Calculated properties

an O vacancy with added 2 F near the interface of Al2O3 on Al0.25Ga0.75N(0001) (0.8 Å into the amorphous Al2O3 from interface 1, the Ga face, (0001), of Al0.25Ga0.75N against Al2O3) was studied in r2SCAN meta-GGA (remark: one site in one model; shallow levels aren't counted), where its thermodynamically stable charge state for all Fermi levels in the Al0.25Ga0.75N gap equals 0.00 e.